Calculations on Mn substituting for Fe in FeB4O7 (Cmcm, no. 63) (1 out of 4) with GAM (remark: doubtful: it includes the strain energy of another functional's geometry) yield a substitution energy of -2.0 eV.
With r2SCAN+rVV10, we obtain for Ni substituting for Pd (site 3 of 7) in Pd13Cu3 (Amm2) (1 in 26) (remark: doubtful: it includes the strain energy of another functional's geometry) a substitution energy of 0.0 eV.
With MS0, we obtain for Ga substituting for In in InCaB2O6 (R-3, no. 148) (1 out of 4) (remark: doubtful: it includes the strain energy of another functional's geometry) a substitution energy of -0.1 eV.
Calculations on Hf substituting for Ti (site 3 of 3) in CrTi3TaC5 (R3m) (1 in 12) with GGA-PBEsol (remark: doubtful: the cells may differ in a second way, such as a distortion that only some of them made, so their differences needn't come from the stated change) yield a substitution energy of -0.3 eV.